Simulation summary

## gaseous SnMe3(GeH3), name: (germyl)trimethyltin
binary-encounter-Bethe (BEB) theory on Hartree-Fock orbitals with an ωB97M-V threshold results
remark: not checked against measurements
total electron-impact ionization cross section at 70 eV: 17.5 Å²
total electron-impact ionization cross section at 100 eV: 16.5 Å²
total electron-impact ionization cross section at 200 eV: 12.5 Å²
total electron-impact ionization cross section at 500 eV: 7.03 Å²
total electron-impact ionization cross section at 1000 eV: 4.19 Å²

## gaseous GeCl(OH)2, name: chlorodihydroxogermanium
binary-encounter-Bethe (BEB) theory on Hartree-Fock orbitals with an ωB97M-V threshold results
remark: not checked against measurements
total electron-impact ionization cross section at 70 eV: 9.13 Å²
total electron-impact ionization cross section at 100 eV: 9.05 Å²
total electron-impact ionization cross section at 200 eV: 7.37 Å²
total electron-impact ionization cross section at 500 eV: 4.41 Å²
total electron-impact ionization cross section at 1000 eV: 2.69 Å²

## gaseous TeF, name: tellurium monofluoride
binary-encounter-Bethe (BEB) theory on Hartree-Fock orbitals with an ωB97M-V threshold results
remark: not checked against measurements
total electron-impact ionization cross section at 70 eV: 5.54 Å²
total electron-impact ionization cross section at 100 eV: 5.30 Å²
total electron-impact ionization cross section at 200 eV: 4.16 Å²
total electron-impact ionization cross section at 500 eV: 2.45 Å²
total electron-impact ionization cross section at 1000 eV: 1.49 Å²

## gaseous LaH(NHMe)2, name: hydridobis(methylamido)lanthanum
binary-encounter-Bethe (BEB) theory on Hartree-Fock orbitals with an ωB97M-V threshold results
remark: not checked against measurements; Hartree-Fock's electronic state may differ from DFT's
total electron-impact ionization cross section at 70 eV: 17.0 Å²
total electron-impact ionization cross section at 100 eV: 16.4 Å²
total electron-impact ionization cross section at 200 eV: 12.8 Å²
total electron-impact ionization cross section at 500 eV: 7.42 Å²
total electron-impact ionization cross section at 1000 eV: 4.47 Å²

## gaseous Cu(acac)(N2), name: (acetylacetonato)(dinitrogen)copper
binary-encounter-Bethe (BEB) theory on Hartree-Fock orbitals with an ωB97M-V threshold results
remark: not checked against measurements; Hartree-Fock's electronic state may differ from DFT's
total electron-impact ionization cross section at 70 eV: 18.2 Å²
total electron-impact ionization cross section at 100 eV: 18.7 Å²
total electron-impact ionization cross section at 200 eV: 16.3 Å²
total electron-impact ionization cross section at 500 eV: 10.5 Å²
total electron-impact ionization cross section at 1000 eV: 6.66 Å²

## gaseous GeMeI, name: iodo(methyl)germanium
binary-encounter-Bethe (BEB) theory on Hartree-Fock orbitals with an ωB97M-V threshold results
remark: not checked against measurements
total electron-impact ionization cross section at 70 eV: 12.1 Å²
total electron-impact ionization cross section at 100 eV: 11.1 Å²
total electron-impact ionization cross section at 200 eV: 8.07 Å²
total electron-impact ionization cross section at 500 eV: 4.44 Å²
total electron-impact ionization cross section at 1000 eV: 2.62 Å²

## gaseous GeClBr2, name: dibromochlorogermyl radical
binary-encounter-Bethe (BEB) theory on Hartree-Fock orbitals with an ωB97M-V threshold results
remark: not checked against measurements
total electron-impact ionization cross section at 70 eV: 13.6 Å²
total electron-impact ionization cross section at 100 eV: 12.8 Å²
total electron-impact ionization cross section at 200 eV: 9.61 Å²
total electron-impact ionization cross section at 500 eV: 5.38 Å²
total electron-impact ionization cross section at 1000 eV: 3.20 Å²

## gaseous Pt(CO)2(NH3), name: amminedicarbonylplatinum
binary-encounter-Bethe (BEB) theory on Hartree-Fock orbitals with an ωB97M-V threshold results
remark: not checked against measurements; Hartree-Fock's electronic state may differ from DFT's
total electron-impact ionization cross section at 70 eV: 14.6 Å²
total electron-impact ionization cross section at 100 eV: 14.6 Å²
total electron-impact ionization cross section at 200 eV: 12.2 Å²
total electron-impact ionization cross section at 500 eV: 7.47 Å²
total electron-impact ionization cross section at 1000 eV: 4.61 Å²

## gaseous CoS2, name: cobalt disulfide
binary-encounter-Bethe (BEB) theory on Hartree-Fock orbitals with an ωB97M-V threshold results
remark: not checked against measurements; Hartree-Fock's electronic state may differ from DFT's; a ground state's spin is unsure
total electron-impact ionization cross section at 70 eV: 10.3 Å²
total electron-impact ionization cross section at 100 eV: 9.71 Å²
total electron-impact ionization cross section at 200 eV: 7.57 Å²
total electron-impact ionization cross section at 500 eV: 4.50 Å²
total electron-impact ionization cross section at 1000 eV: 2.76 Å²

## gaseous Mo(CO)2(PF3), name: dicarbonyl(trifluorophosphine)molybdenum
binary-encounter-Bethe (BEB) theory on Hartree-Fock orbitals with an ωB97M-V threshold results
remark: not checked against measurements; Hartree-Fock's electronic state may differ from DFT's
total electron-impact ionization cross section at 70 eV: 15.5 Å²
total electron-impact ionization cross section at 100 eV: 15.9 Å²
total electron-impact ionization cross section at 200 eV: 13.6 Å²
total electron-impact ionization cross section at 500 eV: 8.57 Å²
total electron-impact ionization cross section at 1000 eV: 5.35 Å²

## gaseous norbornadiene, name: bicyclo[2.2.1]hepta-2,5-diene
binary-encounter-Bethe (BEB) theory on Hartree-Fock orbitals with an ωB97M-V threshold results
remark: not checked against measurements
total electron-impact ionization cross section at 70 eV: 15.6 Å²
total electron-impact ionization cross section at 100 eV: 15.2 Å²
total electron-impact ionization cross section at 200 eV: 12.1 Å²
total electron-impact ionization cross section at 500 eV: 7.05 Å²
total electron-impact ionization cross section at 1000 eV: 4.27 Å²

## gaseous iPr-fmd, name: the neutral radical of the N,N'-diisopropylformamidinato ligand
binary-encounter-Bethe (BEB) theory on Hartree-Fock orbitals with an ωB97M-V threshold results
remark: not checked against measurements
total electron-impact ionization cross section at 70 eV: 20.7 Å²
total electron-impact ionization cross section at 100 eV: 20.5 Å²
total electron-impact ionization cross section at 200 eV: 16.5 Å²
total electron-impact ionization cross section at 500 eV: 9.75 Å²
total electron-impact ionization cross section at 1000 eV: 5.93 Å²